Simulation summary

r²SCAN predicts that antiperovskite Co3MgC (remark: doubtful: the cell isn't fully relaxed) has an average volume per atom of 11.0 Å³/atom.